Calculated properties

When Tb3GeSe2 (No. 71) is calculated with r²SCAN, the formation energy is -1.84 eV/atom.

We ran r²SCAN+rVV10 on bismuth indium selenide (Bi4InSe7) (No. 12) and found that its formation energy is -0.42 eV/atom.

We ran B3LYP on lutetium bismuth rhodium oxide (Lu7Bi8RhO32) (No. 5) and found that its formation energy is -1.88 eV/atom.

When ZrTiC2 (R-3m) is calculated with PBEsol, the formation energy is -0.85 eV/atom.

We ran r²SCAN+rVV10 on SnNb2O6 (C2/c) and found that its formation energy is -2.65 eV/atom.

When In5As3Se3 (Cm) is calculated with r²SCAN+rVV10, the formation energy is -0.50 eV/atom.

We ran r²SCAN on intermetallic Tc6Co5Ga (No. 51) and found that its formation energy is 0.03 eV/atom.

When intermetallic BaNi2Al3 (No. 63) is calculated with r²SCAN, the formation energy is -0.50 eV/atom.

When intermetallic NiBe4Al (No. 216) is calculated with r²SCAN, the formation energy is -0.31 eV/atom.

When potassium gadolinium bromide (K3GdBr6) (No. 5) is calculated with r²SCAN+rVV10, the formation energy is -2.02 eV/atom.

We ran r²SCAN on gold gallium telluride (AuGaTe) (No. 164) and found that its formation energy is -0.13 eV/atom.

We ran HSE06 on Tb2CuGe4O12 (No. 2) and found that its formation energy is -2.19 eV/atom.

When technetium cadmium arsenide (TcCd11As24) (No. 21) is calculated with r²SCANh, the formation energy is -0.10 eV/atom.

We ran HSEsol on lanthanum bismuth indium oxide (La24BiIn7O48) (No. 8) and found that its formation energy is -3.09 eV/atom.

When layered perovskite Sr2MoO4 is calculated with HSE06, the formation energy is -2.54 eV/atom.

When palladium bismuth phosphide (Pd3Bi2P) (No. 36) is calculated with r²SCAN, the formation energy is -0.32 eV/atom.

We ran r²SCAN on In2Te2S3 (No. 8) (non-spin-polarized) and found that its formation energy is -0.44 eV/atom.

We ran HSE06 on fergusonite YNbO4 (No. 15) and found that its formation energy is -3.30 eV/atom.

We ran r²SCAN on intermetallic CaCuSn3 (No. 65) and found that its formation energy is -0.30 eV/atom.

When barium lutetium selenide (BaLu2Se4) (No. 62) is calculated with r²SCAN+rVV10, the formation energy is -2.25 eV/atom.

When MgPd6In (I4mm) is calculated with r²SCAN, the formation energy is -0.48 eV/atom.

When La11Au12GeBi16 (No. 1) is calculated with HSEsol, the formation energy is -0.86 eV/atom.

We ran r²SCAN on intermetallic Sc3TaRu4 (No. 139) and found that its formation energy is -0.66 eV/atom.

We ran r²SCAN+rVV10 on lead actinium telluride (PbAc4Te3) (No. 139) and found that its formation energy is -1.59 eV/atom.

We ran r²SCAN+rVV10 on In4As3Se (I-42m) and found that its formation energy is -0.33 eV/atom.

We ran r²SCAN on intermetallic Fe3Sn (No. 59) and found that its formation energy is 0.12 eV/atom.

When chromium titanium sulfide (CrTi4S8) (No. 12) is calculated with r²SCAN, the formation energy is -1.50 eV/atom.

When low-temperature orthorhombic La2NiO4 is calculated with r²SCAN, the formation energy is -2.97 eV/atom.

We ran r²SCAN on calcium gallium nitride (Ca6GaN5) (No. 193) and found that its formation energy is -0.97 eV/atom.

When Bi7Al8Mo(BO3)16 (No. 5) is calculated with r²SCAN, the formation energy is -2.45 eV/atom.

We ran r²SCAN+rVV10 on Sr4CoO6 (R-3c) and found that its formation energy is -2.57 eV/atom.

We ran r²SCAN+rVV10 on strontium gallium antimonide (Sr4GaSb) (No. 31) and found that its formation energy is -0.70 eV/atom.